Simulation summary

When a Ga vacancy near the interface of Al2O3 on GaN(0001) (3.4 Å into the GaN from interface 1, the Ga face, (0001), of GaN against Al2O3, at a site bonded to 4 N) is calculated with DFT-r2SCAN (remark: one site in one model; the same calculation in HSE06 missed its lab check), the effective correlation energy U (charge -1) is 0.27 eV.
When a Ge dangling bond (backed by three O) near the interface of GeO2 on Ge(001) (3.6 Å into the amorphous GeO2 from interface 2) is calculated with DFT-HSE06 (remark: one site in one model; not converged with the cell's size; this method missed its lab check), the effective correlation energy U (charge 0) is 0.57 eV.
We ran DD-PBE0 on amorphous indium gallium oxide (In:Ga = 3:1 in atomic ratio) with interstitial oxygen (peroxide site, bond lengths at q = 0: O(1)–Ga 1.90 Å, O(1)–In 2.24 and 2.45 Å, O(2)–In 2.18 and 2.28 Å) (remark: a learned potential made the glass; not checked against measurements, and a related check on crystals missed; a single hole may be bound too weakly; one site in one model) and found that its effective correlation energy U is -1.24 eV.
When a Si vacancy near the interface of SiO2 on 4H-SiC(11-20) (5.3 Å inside the 4H-SiC as measured from interface 2, site with 4 bonds to C) is calculated with DFT-HSE06 (remark: one site in one model; the defect moves or rebonds away from this site; this method missed its lab check), the effective correlation energy U (charge +1) is 0.66 eV, the effective correlation energy U (charge 0) is 0.11 eV and the effective correlation energy U (charge -1) is 0.35 eV.
When an O vacancy near the interface of amorphous HfO2 on monolayer WS2 (3.2 Å into the amorphous HfO2 from interface 1, at a site bonded to 3 Hf) is calculated with HISS (remark: one site in one model; a lower structure may be missing; the same calculation in HSE06 missed its lab check), the effective correlation energy U (charge +1) is 1.08 eV.
We ran DFT-HSE06 on the O-site N dopant in amorphous InGaZnO (In/Ga/Zn = 3/1/1) (at the oxygen site whose three bonds to indium measured 2.09, 2.12 and 2.15 Å before defect formation) (remark: a learned potential made the glass; not checked against measurements, and a related check on crystals missed; a single hole may be bound too weakly; one site in one model) and found that its effective correlation energy U is 0.68 eV.
When amorphous In-Zn-O (In:Zn = 1:2) containing one interstitial O2 molecule (at a site next to a void, relaxing in charge state 0 to triplet O2 with one O–In bond of 2.62 Å and the other O not bonded to any metal) is calculated with DFT-HSE06 (remark: a learned potential made the glass; not checked against measurements, and a related check on crystals missed; one site in one model), the effective correlation energy U is 0.29 eV.
When a near-interface Ga dangling bond with three N back-bonds at SiO2 on both polar faces of Al0.25Ga0.75N (cation-polar (0001) Al0.25Ga0.75N/SiO2 interface #1, site 0.5 Å into Al0.25Ga0.75N) is calculated with DFT-HSE06 (remark: one site in one model; this method failed its lab check on Si and SiC), the effective correlation energy U (charge 0) is 0.51 eV.
When amorphous indium zinc oxide (In:Zn = 5:1 in atomic ratio) with interstitial oxygen (site-averaged) is calculated with HSE06 (relaxed in HSE06) (remark: a learned potential made the glass; not checked against measurements, and a related check on crystals missed), the effective correlation energy U is -0.84 eV.
We ran DD-PBE0 on O interstitial in 5:1:6 (In:Ga:Zn) amorphous In-Ga-Zn oxide (at a site where it rests at charge 0 as a peroxide ion, with O bonded to Zn at 1.97 Å, Zn at 1.99 Å, and O bonded to In at 2.15 Å, In at 2.24 Å) (remark: a learned potential made the glass; not checked against measurements, and a related check on crystals missed; a single hole may be bound too weakly; one site in one model) and found that its effective correlation energy U is -0.93 eV.
When an O vacancy near an interface of the Hf0.5Zr0.5O2/SiO2/Si(001) stack (2.6 Å into the amorphous SiO2 from interface 3, the second interface of SiO2 with Hf0.5Zr0.5O2, at a site bonded to 1 Hf + 1 Si) is calculated with DFT-HSE06 (remark: one site in one model; this method missed its lab check), the effective correlation energy U (charge +1) is 0.02 eV.
When H_i near the interfaces of HfO2 with a SiO2 interlayer on Si(001) (in a-SiO2 at a distance of 0.2 Å from interface 1, where the upper Si(001) surface meets SiO2, attached to 2 Si when q = +1 and 1 Si when q = -1) is calculated with TASK (remark: one site in one model; its depth differs with its charge; the same calculation in HSE06 missed its lab check), the effective correlation energy U (charge 0) is -0.63 eV.
When O interstitial in 10:1:1 (In:Ga:Zn) amorphous In-Ga-Zn oxide (site whose q = 0 optimized structure is a peroxide, cation distances 2.12 Å (In) and 2.15 Å (Ga) for one O, 2.17 and 2.18 Å (both In) for the other) is calculated with DFT-HSE06 (remark: a learned potential made the glass; not checked against measurements, and a related check on crystals missed; a single hole may be bound too weakly; one site in one model; a lower form of another sort isn't counted), the effective correlation energy U is -0.73 eV.
We ran DFT-HSE06 on N_O in amorphous Ga-Zn oxide (Ga:Zn = 1:5) (O site originally coordinated by Ga (1.81 Å) and two Zn (1.86 and 1.92 Å)) (remark: a learned potential made the glass; not checked against measurements, and a related check on crystals missed; a single hole may be bound too weakly; one site in one model; includes a lasting rearrangement of the glass) and found that its effective correlation energy U is -0.18 eV.
We ran DFT-HSE06 on amorphous indium zinc oxide (In:Zn = 1:3 in atomic ratio) with interstitial oxygen (at a site where it rests at charge 0 as a peroxide ion, with O bonded to Zn at 1.94 Å, Zn at 2.09 Å, In at 2.42 Å, and O bonded to Zn at 2.01 Å, In at 2.16 Å, Zn at 2.50 Å) (remark: a learned potential made the glass; not checked against measurements, and a related check on crystals missed; a single hole may be bound too weakly; one site in one model) and found that its effective correlation energy U is -0.49 eV.
We ran HISS on N on O's site in amorphous In-Ga oxide (In:Ga = 1:5) (at an O site originally bonded to Ga at 1.85 Å, Ga at 1.86 Å, In at 2.18 Å) (remark: a learned potential made the glass; not checked against measurements, and a related check on crystals missed; a single hole may be bound too weakly; one site in one model) and found that its effective correlation energy U is 0.58 eV.